Formula & Case & Method & Remark & Result \\
\hline
atomic I adsorbed on Rh(111) precovered with 5.0 I per nm² & 1.01 nm² cell & rev-vdW-DF2 & - & net Bader charge of the adsorbate -0.02 e; adsorption-induced work function shift Δφ 0.18 eV; ω_max of the adsorbate (harmonic) 126 1/cm \\
COOH adsorbed on Ru(10-15) precovered with 5.9 C2H5 per nm² & 1.35 nm² cell & rev-vdW-DF2 & the layer rearranges into a higher form than its reference, and a lower one may exist; the layer has a lower arrangement that the search missed; the search may have missed a lower arrangement of the layer & net Bader charge of the adsorbate -0.53 e; adsorption-induced work function shift Δφ 0.12 eV; ω_max of the adsorbate (harmonic) 3490 1/cm \\
CHC(O)CCHO adsorbed on the Ir(100) surface & - & rev-vdW-DF2 & - & net Bader charge of the adsorbate -0.89 e; ΔΦ upon adsorption (1 adsorbate per 1.19 nm²) 0.16 eV; ω_max of the adsorbate (harmonic) 3044 1/cm \\
Mo(CH₂CHCH₂)₄ on Mo(110) with 11.4 preadsorbed H atoms per nm² & simulation cell of 1.75 nm² in the surface plane & rev-vdW-DF2 & - & net Bader charge of the adsorbate -1.45 e; adsorption-induced work function shift Δφ -0.74 eV; ω_max of the adsorbate (harmonic) 3099 1/cm \\